Calculated properties

According to r²SCAN, an O atom (bonded to 2 In and 1 Ga; 3.17 Å from the defect) at interstitial H (charge -1; as H on metal; nearest metals Ga at 1.9 Å, Ga at 2.0 Å, In at 2.0 Å, Zn at 2.6 Å and In at 3.3 Å) in amorphous In-Ga-Zn oxide (In:Ga:Zn = 2:3:1) (remark: such values missed their lab check; a learned potential made the glass; usually not the lowest form at this charge) has a ¹⁷O quadrupolar coupling constant C_Q of 5.29 MHz and a η (EFG) of 0.24.
According to ωB97X-D3(BJ), the product complex of the gas-phase abstraction InF3 + GeH3 → InF2 + GeH3F (doublet) has a ΔS(298 K, 1 bar) relative to separated reactants of -131.6 J/(mol K), a sum of Hirshfeld charges on the atoms of the first reactant of -0.33 e and a spin density summed over the first reactant's atoms of 0.99.
At the HSE level, Ti on Hf's site next to a vacancy of O in HfSiO4 (space group I41/amd) (charge -2, spin 1, about Cs symmetry, nucleus: Ti with 6 O at 2.21 to 2.55 Å, part of the defect and with the most spin) (remark: transition-metal guests' couplings missed their lab check; the orbital term is left out, and may be large) shows a ⁴⁷Ti anisotropic hyperfine coupling b (A∥ = a + 2b) of -5.93 MHz.
According to HSE06+rVV10 on r²SCAN+rVV10 geometries, one Ga atom on a free-standing 1H-WS2 sheet with an O impurity on one S site of the upper surface (adsorbed state reached from the upper face, periodic substrate layer of 81 atoms) (remark: the spin state depends on the k-mesh) has a highest occupied level relative to vacuum on the atom side of -3.92 eV and an absolute LUMO level on the vacuum scale, atom side of -3.66 eV.
At the r²SCAN on HSE06 geometries level, Ca on Al's site next to Hf on Al's site in wurtzite AlN (space group P63mc) (charge -1, spin 1/2, about C1 symmetry, nucleus: Ca with 4 N at 2.19 to 2.24 Å, part of the defect, 3.11 Å from the atom with the most spin) shows a ⁴³Ca quadrupolar coupling constant CQ of 1.36 MHz and a net unpaired spin inside the atomic Voronoi polyhedron of 0.049 electrons.
At the r²SCAN level, a Zn atom (bonded to 4 O; 2.62 Å from the defect) at interstitial H (charge +1; as a hydroxyl; nearest metals Ga at 2.4 Å, Ga at 2.5 Å, Ga at 2.5 Å, Zn at 2.6 Å and In at 3.1 Å) in amorphous multicomponent oxide with In, Ga and Zn cations in a mole ratio of 1:3:2 (remark: not checked against measurements; a learned potential made the glass; without the cell's charged background, about 0.2 eV higher per unit of positive charge; with the core hole its sign may differ) shows an initial-state Zn 1s core-level binding energy shift relative to the Zn average in the defect-free film of 0.18 eV and a Zn 1s binding energy shift in the initial-state approximation, relative to the same atom without the defect of 0.29 eV.
According to transition-state theory on PBEsol with r²SCAN+rVV10's prefactor, a single Cu adatom on Au(100) (remark: the same calculation in r2SCAN+rVV10 missed its lab check on barriers) has an adatom hop rate per path along the easy diffusion direction at 25 °C of 0.0021 s⁻¹, an adatom hop rate per path along the easy diffusion direction at 100 °C of 2.5 s⁻¹, an adatom hop rate per path along the easy diffusion direction at 250 °C of 8000 s⁻¹ and an adatom hop rate per path along the easy diffusion direction at 400 °C of 700000 s⁻¹.
According to RPBE//rev-vdW-DF2, the reaction Ti(CH3)(Cp)* → Ti(CH3)* + (Cp)* on Si/Ti-terminated Ti5Si3(0001) (remark: the program warned about an electronic state; the saddle has no imaginary mode on a rigid slab) has an activation energy from the adsorbed reactant of 0.88 eV.